| crystal | symmetry | case | functional | result |
|---|---|---|---|---|
| NaGeCl3 | R3c | - | DD-r2SCANH | calculated Eg 6.42 eV |
| InGa6P4Sb3 | Cm | - | DFT (PBEsol) | formation energy from the elements -0.21 eV atom⁻¹ |
| RbMg4P2Bi | R-3m | - | r2SCAN+SOC | directional harmonic mean hole mass ⟨1/mh*⟩⁻¹ 0.175 m₀ |
| fluorite-type CoSi2 | Fm-3m | +6.75% shear strain between [110] and [001] | GW (G0W0@PBEsol) | mean density of states in a window of roughly ±0.2 eV centred on EF 0.378 states/eV per atom; mean carrier speed at the Fermi energy 6.482 10⁵ m/s |
| SnMoS4 | Amm2 | - | HSE06+D3(BJ) | volume 19.7 Å3/atom |
| Ba2MgS2Cl2 | I4/mmm | - | PBEsol+D3(BJ) | volume 26.1 Å3/atom |
| Au2Sc2SeS3 | Cm | - | hybrid DFT (HSE06) | average Sc-site bond length (4 nearest neighbors) 2.526 Å |
| B3AlN4 | Cm | - | GFN1-xTB (tight binding) | volume 7.5 Å3/atom |
| RbNiH | Cmcm | - | DFT (PBEsol) | volume 20.8 Å3/atom |
| Sn5S3Se2 | Immm | - | MACE-MPA-0 (machine-learned potential) | formation energy from the elements -0.41 eV atom⁻¹ |
| ZnLaPt | P4/nmm | - | DFT (PBEsol) | resistivity ρ at 300 K 28.9 μΩ·cm |
| NaAgTiF6 | P312 | - | DD-RSH-CAM | calculated Eg 8.60 eV |